{"formula": "rhombohedral NiO2 (nickel(IV) oxide)", "sg": "R-3m, rhombohedral", "xc": "r2SCAN+U+rVV10", "electron affinity (EA) of a single layer [eV]": 6.96, "monolayer thickness between outermost atomic centers [Å]": 1.89, "layer strain upon isolation from the bulk [%]": 0.0, "interlayer distance in the bulk crystal [Å]": 4.81, "shortest interatomic distance between layers [Å]": 2.91}
{"formula": "orthorhombic Ge1 Se1 Te3 Zr1", "sg": "Cmc21, orthorhombic", "xc": "r2SCAN+rVV10", "electron affinity (EA) of a single layer [eV]": 3.91, "monolayer thickness between outermost atomic centers [Å]": 7.64, "interlayer distance in the bulk crystal [Å]": 8.41, "shortest interatomic distance between layers [Å]": 3.68}
{"formula": "monoclinic CrPS4 (chromium phosphorus tetrasulfide)", "sg": "C2/m, monoclinic", "xc": "r2SCAN+rVV10", "electron affinity (EA) of a single layer [eV]": 5.51, "monolayer thickness between outermost atomic centers [Å]": 2.61, "interlayer distance in the bulk crystal [Å]": 5.72, "shortest interatomic distance between layers [Å]": 3.63}
{"formula": "orthorhombic GeS (germanium(II) sulfide)", "sg": "Pmma, orthorhombic", "xc": "r2SCAN+rVV10", "electron affinity (EA) of a single layer [eV]": 4.81, "monolayer thickness between outermost atomic centers [Å]": 4.25, "layer strain upon isolation from the bulk [%]": 0.0, "interlayer distance in the bulk crystal [Å]": 7.45, "shortest interatomic distance between layers [Å]": 3.81}
{"formula": "Ba2SeBr2", "sg": "R-3m", "xc": "r2SCAN+rVV10", "electron affinity (EA) of a single layer [eV]": 3.29, "monolayer thickness between outermost atomic centers [Å]": 6.98, "layer strain upon isolation from the bulk [%]": -0.3, "interlayer distance in the bulk crystal [Å]": 9.82, "shortest interatomic distance between layers [Å]": 4.00}
{"formula": "triclinic F4 Ge1 Zn1", "sg": "P-1, triclinic", "xc": "r2SCAN+rVV10", "electron affinity (EA) of a single layer [eV]": 1.57, "monolayer thickness between outermost atomic centers [Å]": 5.06, "interlayer distance in the bulk crystal [Å]": 6.13, "shortest interatomic distance between layers [Å]": 2.79}
{"formula": "monoclinic Ce2 I6 Sc1", "sg": "C2/m, monoclinic", "xc": "r2SCAN+rVV10", "electron affinity (EA) of a single layer [eV]": 3.67, "net magnetic moment of the monolayer [μB per formula unit]": 5, "monolayer thickness between outermost atomic centers [Å]": 4.65, "layer strain upon isolation from the bulk [%]": 0.0, "interlayer distance in the bulk crystal [Å]": 7.47, "shortest interatomic distance between layers [Å]": 4.12}
{"formula": "monoclinic ordered SnI0.5Br1.5", "sg": "C2/m, monoclinic", "xc": "r2SCAN+rVV10", "electron affinity (EA) of a single layer [eV]": 3.92, "monolayer thickness between outermost atomic centers [Å]": 3.90, "interlayer distance in the bulk crystal [Å]": 6.06, "shortest interatomic distance between layers [Å]": 3.44}
{"formula": "tetragonal BiOBr (bismuthyl bromide)", "sg": "P4/nmm, tetragonal", "xc": "r2SCAN+rVV10", "electron affinity (EA) of a single layer [eV]": 4.70, "monolayer thickness between outermost atomic centers [Å]": 5.68, "layer strain upon isolation from the bulk [%]": -0.5, "interlayer distance in the bulk crystal [Å]": 8.16, "shortest interatomic distance between layers [Å]": 3.78}
{"formula": "Ca3SnBr8", "sg": "R-3m", "xc": "r2SCAN+rVV10", "electron affinity (EA) of a single layer [eV]": 3.09, "monolayer thickness between outermost atomic centers [Å]": 3.18, "layer strain upon isolation from the bulk [%]": -0.4, "interlayer distance in the bulk crystal [Å]": 6.22, "shortest interatomic distance between layers [Å]": 3.90}
{"formula": "rhombohedral P2 Pt1 S6", "sg": "R3, rhombohedral", "xc": "r2SCAN+rVV10", "electron affinity (EA) of a single layer [eV]": 4.93, "monolayer thickness between outermost atomic centers [Å]": 3.14, "layer strain upon isolation from the bulk [%]": 0.0, "interlayer distance in the bulk crystal [Å]": 6.43, "shortest interatomic distance between layers [Å]": 3.78}
{"formula": "monoclinic Mo1 Te3", "sg": "P21/c, monoclinic", "xc": "r2SCAN+rVV10", "electron affinity (EA) of a single layer [eV]": 4.68, "monolayer thickness between outermost atomic centers [Å]": 4.14, "interlayer distance in the bulk crystal [Å]": 7.22, "shortest interatomic distance between layers [Å]": 3.85}
{"formula": "trigonal Al2 Mg2 Se3 Te2", "sg": "P-3m1, trigonal", "xc": "r2SCAN+rVV10", "electron affinity (EA) of a single layer [eV]": 2.92, "monolayer thickness between outermost atomic centers [Å]": 12.94, "layer strain upon isolation from the bulk [%]": 0.0, "interlayer distance in the bulk crystal [Å]": 16.57, "shortest interatomic distance between layers [Å]": 4.31}
{"formula": "rhombohedral Al1 Bi1 O3", "sg": "R-3, rhombohedral", "xc": "r2SCAN+rVV10", "electron affinity (EA) of a single layer [eV]": 0.66, "monolayer thickness between outermost atomic centers [Å]": 4.10, "layer strain upon isolation from the bulk [%]": -0.4, "interlayer distance in the bulk crystal [Å]": 6.57, "shortest interatomic distance between layers [Å]": 3.80}
{"formula": "BiHgO2Br", "sg": "P21/m", "xc": "r2SCAN+rVV10", "electron affinity (EA) of a single layer [eV]": 3.80, "monolayer thickness between outermost atomic centers [Å]": 6.59, "interlayer distance in the bulk crystal [Å]": 6.35, "shortest interatomic distance between layers [Å]": 3.39}
{"formula": "triclinic Au1 O3 Se1", "sg": "P-1, triclinic", "xc": "r2SCAN+rVV10", "electron affinity (EA) of a single layer [eV]": 4.56, "monolayer thickness between outermost atomic centers [Å]": 4.46, "interlayer distance in the bulk crystal [Å]": 6.32, "shortest interatomic distance between layers [Å]": 3.02}